First-principles data

* monoanion [B(H₃SiO₄)(OH)₃]⁻ in water solution, tetrahedral, singlet, ligand bound by 1 O, protonated at O ×3; ligand, in any protonation state: silicate: B3LYP-D4/C-PCM with no outer waters highest harmonic wavenumber 3828 cm-1
* aqueous [VOCl(H2O)4]⁺, distorted octahedral, doublet: B3LYP-D4/C-PCM with no outer waters highest harmonic wavenumber 3831 cm-1